crystal; space group; case; functional; remark; DOS near EF (about ±0.2 eV) [states/eV per atom]
rock-salt ZrN; Fm-3m; (001) surface, 6.8 Å film; PBEsol; -; 0.311
Al2Ni; P-3m1, no. 164; (11-20) face, slab thickness = 7.0 Å; PBE; doubtful: the k-mesh, or the interpolation on it, may be too coarse; 0.575
δ′-Ti2N; -; -; PBE; -; 0.426
Hf2VS3Te3; Cm, no. 8; -; LDA; doubtful; 0.690
Ta3As2P; Imm2, no. 44; (010) face, slab thickness = 5.1 Å; PBEsol; -; 0.715
IrRh2Al3; C2/m, no. 12; (001) face, slab thickness = 19.0 Å; PBE; -; 0.260
face-centered cubic Rh; -; (111) face, slab thickness = 8.9 Å; PBEsol; -; 1.626
Nb2SC MAX phase; P6_3/mmc, no. 194; (11-20) face, slab thickness = 4.9 Å; r2SCAN; -; 0.441